DFT results

GeSbO3(AsO4) [P2_1, No. 4] by r2SCAN+rVV10 → shear elastic modulus 34 GPa, Young's modulus E 86 GPa
monoclinic Ga2O3 by HSE06 → calculated direct band gap 4.20 eV; vs lab value: smallest direct gap = 4.76 eV (β, monoclinic)
Ca-La-Pb compound CaLaPb6 [Fm-3m, No. 225] by r2SCAN → heat of formation -0.5 eV atom⁻¹
LiTl2ZnAlS4 [C222] by r2SCAN → heat of formation -0.9 eV atom⁻¹
Hf-Sn compound Hf5Sn4 [P6_3/mcm, No. 193], (10-10) surface by r2SCAN → WF 4.4 eV
CsGeSe2 [C2/m] by r2SCAN+rVV10 → cell volume per atom 35 Å³/atom
Ca-Rh-Pd compound CaRhPd6 [P6_3/mmc, No. 194], interstitial carbon (C_i) by r2SCAN → C–host binding energy for a single guest atom -0.31 eV, partial atomic volume of a single added C atom 9.5 Å³, change in the cell's net magnetic moment due to a single carbon interstitial -3.12 μ_B
Cu6WSiSe8 [F-43m] by r2SCAN+rVV10 → magnetic moment per atom 0.0 μB/atom
half-Heusler ScRhTe(331) surface by r2SCAN (remark: may be polar) → γ_surf 1.3 J/m^2
Pt-Al compound Pt8Al [C2/m, No. 12], (311) surface by r2SCAN (remark: on (311), O next to Al, H to Pt) → r2SCAN activation energy for dissociation of adsorbed H2O 0.47 eV, H2O dissociated-state energy with the fragments next to each other (r2SCAN meta-GGA) -0.63 eV, r²SCAN transition state energy for dissociative chemisorption of H2O -0.3 eV
Ba2AgAsSe [P6_3/mmc, No. 194] by HSE06 → magnetic moment per atom 0.0 μB/atom
thorium carbide (ThC2) [I4/mmm, No. 139], without spin polarization by r2SCAN → calculated bandgap energy 0.0 eV; vs lab value: ThC2 (C2/c): band gap = 0 eV (metallic, no gap)
GeSClF(031) surface [Pna2_1, No. 33] by r2SCAN → γ_surf 0.0 J/m^2
Na6Ba2SrTe6 [R-3] by PBEsol → bulk modulus 26 GPa
Rh-Cd-In compound Rh6CdIn5 [Cmmm, No. 65] by r2SCAN → heat of formation -0.5 eV atom⁻¹
ordered Hf0.5Ti0.5O2 [P2_1/c, No. 14], ion: Cu, by: interstitial, directions: 1 by a search for hops corrected in HSE06 (with a learned potential, which alone relaxed some or all structures) → HSE06-calculated migration energy Em of Cu_i along the easiest route 1.54 eV
V2SiO4 [Imma, No. 74] by r2SCAN → heat of formation -2.6 eV atom⁻¹
NaTi2N3 [P-3m1], interstitial H by r2SCAN (remark: may include the filling of a band) → H–host binding energy for a single guest atom -0.81 eV
MnAlN2 [P3m1] by r2SCAN (remark: the magnetic order is undecided) → largest atomic magnetic moment 2.94 μ_B, saturation magnetisation μ_0M_s 0.00 T, magnitude of the spin polarization at the Fermi level 0.00 %
Mn2SiN3 [Cmc21] by r2SCAN → weighted surface energy γ̄ (Wulff shape) 1.52 J/m^2, area fraction of the dominant facet family in the Wulff shape 30 %, Wulff shape flatness 1.01, particle elongation (Gibbs–Wulff construction) 1.32, ECS sphericity 0.88, ΔEf (5 nm particle) -0.669 eV atom⁻¹
La5ON4 [I4/m], (110) surface by PBEsol → γ_surf 0.9 J/m^2
wurtz-stannite Li2CdSiS4 by r2SCAN → heat of formation -1.1 eV atom⁻¹
TlCaF5·H2O [Cm] by HSE06 → calculated bandgap energy 3.4 eV
cesium sodium yttrium hydride (Cs2NaYH6) [Fm-3m, No. 225] by r2SCAN → calculated bandgap energy 3.3 eV